Within LC-ωPBE-D3(BJ)/SMD//B3LYP-D4, the aqueous cleavage of the In-O bond of In(OH)2(H2O)-OGa(OH)2(H2O) (a cluster model of an oxide of In, Ga, Zn or Sn, such as IGZO or ITO) by H2O2 (keeping its O-O bond) (explicit solvation by 3 further H2O, 1 mol dm⁻³ etchant, mechanism in which the metal first coordinates the new ligand) (remark: this method missed its lab check; the metal has fewer neighbors than in many solids, so may react far more easily than its film; the metal may hold too few waters; ωB97M-V's barriers on metals are below measured ones; forms with a further bridge, which can be much lower, were left out) is found to have a largest free energy barrier at 25 °C measured from the reactants or any preceding minimum of 41.4 kJ/mol and a lg(k/s⁻¹) per bond from Eyring theory at 25 °C and c(etchant) = 1 mol/L of 5.5.
Within r²SCAN, a Ga atom (bonded to 5 O at 1.85 to 2.10 Å) in amorphous multicomponent oxide with In, Ga and Zn cations in a mole ratio of 1:3:2 (defect-free, melt-quenched sample 4) (remark: such values missed their lab check; a learned potential made the glass) is found to have a ⁷¹Ga QCC (C_Q) of -16.9 MHz and an electric field gradient asymmetry parameter of 0.35.
Within HSE06-D3(BJ)//r2SCAN+rVV10, the reaction Ga(dmae)* + 2 F* → Ga vacancy + GaF2(dmae)(g) (dmae = 2-dimethylaminoethoxide) at a top Ga atom (originally bonded to 3 F and 2 O) on surface-fluorinated β-Ga2O3(010), 11.6 F nm⁻² (simulation cell with a 1.37 nm² cross-section parallel to the surface) (remark: not checked against measurements; the surface is metastable, as it has a lower form) is found to have a ΔE_des of the etch product of 4.95 eV.
Tricarbonyl(2,3-dimethylbutadiene)ruthenium adsorbed on a full inhibitor layer of acetic acid (bound by AcOH → C2H3O2* + ½ H2; 7.6 per nm²), less one molecule per cell, on clean Ru(0001) (cell footprint 1.57 nm²) was studied in r2SCAN+rVV10 (remark: not checked against measurements), where its non-dissociative adsorption energy (negative if bound) equals -0.54 eV.
Within ωB97M-V//ωB97X-D3(BJ), the gas-phase dissociation Si(GeH3)(OMe)3⁺ → Si(OMe)3 + GeH3⁺ (remark: not checked against measurements) is found to have a dissociation energy D_0 of 2.73 eV.
Within PBE0-D3(BJ)//ωB97X-D3(BJ), the gas-phase dissociative ionization e⁻ + SiCpMe3 → SiMe3⁺ + Cp + 2 e⁻ (remark: not checked against measurements) is found to have an E_th (thermochemical, 0 K) of 9.33 eV.
one N atom replacing one O atom in a-InGaZnO4 at a reduced density of 5.53 g/cm³ (charge -1, as a nitride ion, with N bonded to Zn at 1.87 Å, Zn at 1.92 Å, Ga at 1.96 Å, In at 2.13 Å) was studied in r²SCAN (remark: a learned potential made the glass), where its highest local vibrational mode frequency of the defect (harmonic, frozen host) equals 698 cm⁻¹ and its Bader charge q_Bader of that N equals -1.54 e.
Within LDA, Mg/Zr co-substituted wurtzite AlN with cation-site fractions of 16.7% Mg and 16.7% Zr ((0001) layer biaxially strained by +1%, one quasi-random Al32Mg8Zr8N48 structure, one polar domain) (remark: the same calculation in r2SCAN+rVV10 missed its lab check) is found to have a d33,eff of a clamped film along the film normal of 15.75 pm/V.
Within RPBE//rev-vdW-DF2, the reaction Al(C2H5)2* + IrCl(CO)3* → Al(C2H5)2Cl* + Ir(CO)3* on Al/Ir-terminated IrAl(110) (remark: this method puts whole depositions too far uphill) is found to have an energy of reaction with all species adsorbed separately of -1.00 eV.
Within r²SCAN, C substituting for Si at the coincidence interface of Si-terminated CoSi2(111) with Ti(0001) (one solute atom per 0.86 nm², matched at 7:12 surface cells, rotated by 10.9°, Ti strained by -2.2% and -2.2%) (remark: not checked against measurements; an idealized interface, with no sites tried inside the Ti; the partner has distorted; the fracture surfaces are metastable; the host has moments that may be an artifact; the interface was relaxed in a higher electronic state; a lower, rearranged form isn't counted; the conductor would break within itself first) is found to have an energy to move a solute from a substitutional site in bulk CoSi2 to the CoSi2 fracture surface (negative if bound) of -0.86 eV.
Within ωB97M-V//ωB97X-D3(BJ), the gas-phase DEA channel HfCl(NH2)2 + e⁻ → HfCl(NH2)⁻ + NH2 (remark: not checked against measurements) is found to have an E_th (thermochemical, 0 K) of 3.72 eV.
the aqueous cleavage of the Si-O bond of SiF3-OSi(CH3)3 (a cluster model of a silylated oxide or low-k film) by HF with H3O⁺ (reactants plus 3 explicit H2O, preformed etchant complex conc. 1 M, associative mechanism) was studied in ωB97M-V/SMD//B3LYP-D4 (remark: this method missed its lab check), where its electronic energy of the adduct (third intermediate) referenced to the infinitely separated reactants equals -66.5 kJ/mol, its electronic energy of TS4 (Si–O bond cleavage) relative to the separated reactants equals -29.3 kJ/mol and its E_el(product complex) − E_el(separated reactants) equals -38.2 kJ/mol.
The Vac_Hf defect in monoclinic hafnium(IV) oxide (total magnetic moment 0 μB for q = 0 and 1 μB for q = -1) was studied in DD-r2SCAN (remark: a lower electronic state was found; such values missed their lab check), where its vertical emission energy for radiative electron capture at charge state 0 equals 0.15 eV.
Within rev-vdW-DF2//r2SCAN+rVV10, Ru(acac)3 adsorbed on amorphous Al2O3 with 7.2 OH per nm² (adsorbed without dissociation, 0.45/nm²) (remark: not checked against measurements; partly dissociated, with a bond stretched by over 18%; one small patch, and a learned potential made the glass; the surface is metastable, as it has a lower form; a bond of the surface opens) is found to have an energy of adsorption, negative when adsorption is favorable of -1.68 eV.
Within PBE0-D3(BJ)//ωB97X-D3(BJ), the gas-phase dissociative ionization e⁻ + GaMe2I → GaMe2⁺ + I + 2 e⁻ (remark: not checked against measurements) is found to have an E_th (thermochemical, 0 K) of 9.35 eV.
Within rev-vdW-DF2, CHCN/RuAl(100) (Al-terminated) is found to have a q_Bader(ads) of -1.67 e, an adsorption-induced work function shift Δφ for a surface area of 1.07 nm² per adsorbate of 0.43 eV and a largest harmonic frequency of the adsorbed species of 3049 cm⁻¹.
the gas-phase electron-impact dissociative ionization VBr2 + e⁻ → Br⁺ + VBr + 2e⁻ was studied in ωB97M-V//ωB97X-D3(BJ) (remark: not checked against measurements), where its E_th (thermochemical, 0 K) equals 15.69 eV.
Within PBEsol, antipolar Pbca-ZrO2 with 6.25% of the host cations replaced by titanium (polar-phase (111) in-plane lattice, ε_∥ = +1%, this phase in its lowest-energy epitaxial orientation, single quasirandom Zr30Ti2O64 supercell) (remark: not checked against measurements) is found to have a minimum pseudocubic lattice parameter of 5.031 angstrom, a middle pseudocubic lattice parameter of 5.076 angstrom and a longest edge of the pseudocubic cell of 5.260 angstrom.
Within HSE06, SrAg2 intermetallic (No. 74) (r2SCAN-relaxed structure, a < b < c) is found to have a ballistic-limit conductance per cross-sectional area, current crossing the (111) plane of 0.438 ×10¹⁵ S/m².
Within ωB97M-V/C-PCM//B3LYP-D4, the aqueous reaction of the OH⁻ ion with Hf(OH)3–OSi(OH)3 (a molecular model of hafnium silicate) to cleave the Hf–O linkage (with 3 extra water molecules treated explicitly, 1 mol L⁻¹ etchant, via hydrolysis) (remark: this method missed its lab check; includes the metal's uptake of water; the metal may hold too few waters; forms with a further bridge, which can be much lower, were left out) is found to have a ΔG of the reactant complex vs. separated reactants (25 °C) of -124.9 kJ/mol, a ΔG(separated reactants → TS) at 25 °C for Hf–O rupture of -60.9 kJ/mol and a ΔG_PC relative to isolated reactants (T = 25 °C) of -100.6 kJ/mol.
the transition state of the gas-phase protolysis Ni(acac)2 + N2H4 → Ni(NH2NH)(acac) + Hacac (singlet path, step 1 of 2; Hacac: acetylacetone (enol), acac: acetylacetonate) was studied in ωB97X-D3(BJ) (remark: spin-contaminated), where its nickel–oxygen distance for the bond that the reaction cleaves equals 2.03 angstrom, its Mayer bond order of the Ni–O bond broken in the reaction equals 0.35, its hydrogen–nitrogen distance for the bond that the reaction cleaves equals 1.03 angstrom, its Mayer bond order of the H–N bond broken in the reaction equals 0.94, its nickel–nitrogen distance for the bond that the reaction forms equals 1.95 angstrom and its Mayer bond order of the Ni–N bond formed in the reaction equals 0.82.
An ordered monolayer of the carboxylic acid C12H22O2 (R-COOH → RCOO* + H*, R = undec-10-enyl, H* on a surface anion) on uncoated Cu2O(111) substrate (grafting density 3.23 molecules/nm², 1 per simulation cell) was studied in rev-vdW-DF2 (remark: a non-stoichiometric surface may be more stable; protons moved, so the layer isn't quite the equation's product; includes a rearrangement of the surface), where its number of tail bonds in the gauche conformation equals 0 per cell, its average number of bonds to the surface equals 1 per molecule and its bond distance between the adsorbate O and the surface Cu equals 1.87 angstrom.
gaseous CH3CHCCCH2 (10 Pa in 100 Pa of N2) was studied in unimolecular rate theory on ωB97M-V//PBE0-D3(BJ) (remark: this method missed its lab check on main-group rates; faster routes may be missing), where its log10 of an upper bound on the summed rates of all one-step unimolecular decomposition channels in s⁻¹ at 100 °C equals -28.6, its log10 of an upper bound on the summed rates of all one-step unimolecular decomposition channels in s⁻¹ at 200 °C equals -19.0, its log10 of an upper bound on the summed rates of all one-step unimolecular decomposition channels in s⁻¹ at 300 °C equals -12.7, its log10 of an upper bound on the summed rates of all one-step unimolecular decomposition channels in s⁻¹ at 400 °C equals -8.1 and its temperature for an upper-limit total one-step unimolecular decomposition rate of 0.01 s⁻¹ equals 605 °C.
an antiparallel-stacked ZrSe2 bilayer (interlayer sliding, AbC AcB → AbC BaC) (under 4 GPa of vertical compressive stress, atomic planes lettered upward, capitals mark anions) was studied in rev-vdW-DF2 (remark: not checked against measurements; sensitive to the choice of valence shells), where its sliding energy barrier equals 36.73 meV per unit cell, its sliding energy barrier per unit area equals 2.987 meV/Å^2 and its maximum lateral force per unit area during interlayer sliding equals 687 MPa.